Computed values

WC run on zinc-blende InBi, (1 1 0) surface, film thickness 14.5 Å (remark: doubtful) finished: average DOS within approximately ±0.2 eV of the Fermi level = 0.045 states/eV per atom
r²SCAN run on PtPdSi2 (Pmc2_1), (0 1 0) surface, film thickness 12.0 Å finished: calculated bandgap = 0.00 eV